DFT results

Task: estimate the r2SCAN result for a (010)-oriented film of ordered GaP0.5As0.5 (thickness ≈ 14 Å, indexed as {11-20} in the underlying hexagonal cell).
Answer: electron affinity χ 4.32 eV

Task: estimate the WC result for the (110) facet of NiKCs2F6 (Fm-3m) (film thickness 6.3 Å).
Answer: electron affinity χ 4.18 eV

Q: What does LDA give for the (111) surface of Rb2ZrBr6 (Fm-3m) (18.4 Å film)?
A: The electron affinity χ is 3.81 eV.

Q: What does HSE06 give for an isolated sheet of Pb2BaC2O6F2 (R-3m) (1L)?
A: The electron affinity χ is 1.03 eV.

Task: estimate the HSE06 result for the (010) facet of Mg2GeSiO6 (P21/c) (film thickness 7.6 Å).
Answer: electron affinity χ 2.99 eV

Task: estimate the HISS result for the (311) facet of PtK2 (Fm-3m) (film thickness 11.3 Å).
Answer: electron affinity χ 2.04 eV

Task: estimate the r2SCAN result for the (100) facet of Hg2CdS3 (I-4m2) (film thickness 8.3 Å).
Answer: electron affinity χ 4.70 eV

Task: estimate the PBEsol+D3(BJ) result for the (100) facet of AlSb (P42/mnm) (film thickness 18.7 Å).
Answer: electron affinity χ 4.59 eV
As measured, AlSb (cubic, F-43m) has an electron affinity of 3.6 eV.

Task: estimate the r2SCAN result for the (010) facet of MnTlCl3 (Pnma) (film thickness 5.6 Å).
Answer: electron affinity χ 3.42 eV

Task: estimate the PBEsol+D3(BJ) result for the (100) facet of SrCl4 (P-1) (film thickness 10.2 Å).
Answer: electron affinity χ 4.85 eV

Q: What does PBEsol+D3(BJ) give for the (100) facet of Cs2SbOF5 (I4mm) (film thickness 9.5 Å)?
A: The electron affinity χ is 2.45 eV.

Q: What does HSE12 give for the (001) facet of α-cristobalite BeF2 (P41212) (film thickness 6.6 Å)?
A: The electron affinity χ is 1.78 eV.

Q: What does BLYP give for a (010) film of Ag2PdF4 (about 9 Å thick (on the ordered crystal's own axes))?
A: The electron affinity χ is 4.32 eV.

Q: What does rev-vdW-DF2 give for an isolated sheet of ordered InTe0.5Se0.5 (P63mc) (1L) (remark: doubtful)?
A: The electron affinity χ is 4.78 eV.

Q: What does LDA give for the (0001) surface of MgNiO3 (R-3) (9.0 Å film)?
A: The electron affinity χ is 6.65 eV.

Q: What does HSE06+D3 give for an isolated sheet of MoWS2Se2 (C2/m) (1L) (remark: doubtful)?
A: The electron affinity χ is 3.37 eV.